Simulation summary

crystal; system; method; remark; result
one Ag atom on free-standing monolayer 1T-TiS2 with one S vacancy in the upper face; where it lands from below; r²SCAN+rVV10; this method missed its lab check; height above the mid-plane of the sheet -2.93 Å
one Sn atom on free-standing monolayer 1H-WSe2 with a vacancy of one W and three of its Se neighbours (cut from the upper face); where it lands from above; r²SCAN+rVV10; this method missed its lab check; height above the mid-plane of the sheet 2.13 Å
one Nb atom on free-standing monolayer h-BN with a single N vacancy; where it lands from below; r²SCAN+rVV10; this method missed its lab check; height above the mid-plane of the sheet -1.85 Å
one gallium atom on free-standing monolayer 1H-MoS2 with a vacancy of one molybdenum and three of its sulfur neighbours (cut from the upper face); at its deepest site; r²SCAN+rVV10; -; "height above the mid-plane of the sheet 0.00 Å; q_Bader(Ga) 0.73 e; m_Hirshfeld(Ga) 0.04 μ_B; total magnetic moment 1 μ_B; shortest Ga-S distance 2.30 Å; shortest Ga-Mo distance 2.65 Å"
Ta single atom + V_Se(top) in free-standing InSe monolayer; at the transition state for passing through; r²SCAN+rVV10; -; "height above the mid-plane of the sheet -0.55 Å; q_Bader(Ta) 0.86 e; m_Hirshfeld(Ta) 0.64 μ_B; total magnetic moment 1 μ_B; shortest Ta-Se distance 2.64 Å; shortest Ta-In distance 2.76 Å"
Mo single atom on a free-standing 1H-WSe2 monolayer with a single O-for-Se substitution in the top Se layer; at its deepest site; r²SCAN+rVV10; a lower state that displaces an atom of the sheet isn't counted; "height above the mid-plane of the sheet -1.54 Å; q_Bader(Mo) 0.81 e; m_Hirshfeld(Mo) 0.00 μ_B; total magnetic moment 0 μ_B; shortest Mo-W distance 2.19 Å; shortest Mo-Se distance 2.39 Å"
one calcium atom on an unsupported hexagonal BN monolayer with a 21.8° tilt boundary of five- and seven-membered rings, with N-N bonds; where it lands from below; r²SCAN+rVV10; this method missed its lab check; height above the mid-plane of the sheet -2.00 Å
one potassium atom on an unsupported 1T-phase ZrS2 monolayer with one sulfur vacancy on the upper side; where it lands from above; r²SCAN+rVV10; this method missed its lab check; height above the mid-plane of the sheet 3.31 Å